orthorhombic ZnZr<sub>3</sub>O (Cmcm), (130)-oriented surface / r2SCAN / surface energy: 1.6 J/m²
Mg4MnSe5 (I-4) / r²SCAN+rVV10, with HSE06's ε∞ / highest vibration at Γ, with the longitudinal shift: 337 cm⁻¹
tetragonal Zn<sub>3</sub>Mg<sub>2</sub>TeS<sub>4</sub> (I-4m2) / HSE06 / calculated band gap: 1.9 eV
cubic InHg<sub>2</sub>Ac (Fm-3m) / r²SCAN+rVV10 / bulk modulus: 60 GPa
orthorhombic AlTl<sub>2</sub>Ca<sub>7</sub>O<sub>2</sub> (Cmmm), (100)-oriented surface / r²SCAN+rVV10 / work function: 3.0 eV
Rb3NaCr2O8 (P-3m1) / HSE06 with independent particles / Abbe number on HSE06's bands: 21.3 / electronic permittivity by independent particles on HSE06's bands: 3.31 / absorption coefficient at 193 nm on HSE06's bands: 50.31 per μm
orthorhombic HgCsI<sub>3</sub> (Pmma) / HSE06 / calculated band gap: 2.5 eV
Ba2YBiO6 (Fm-3m), (110) surface / r²SCAN+rVV10 / surface energy: 1.4 J/m²
tetragonal ordered CaTe<sub>0.75</sub>S<sub>0.25</sub> (P4/mmm) / r²SCAN+rVV10 / density: 4.00 g/cm³ / energy above competing phases: 61 meV/atom / cohesive energy: 4.44 eV/atom
hexagonal GaMn<sub>3</sub> / r2SCAN / shear modulus: 61 GPa / Young's modulus: 148 GPa
MgB2C2 (Pnnm) / r2SCAN / lattice thermal conductivity in its best direction at 300 K by the Boltzmann equation in r2SCAN: 82.01 W/(m K)
Pt / PBEsol / formation energy: 0.0 eV per atom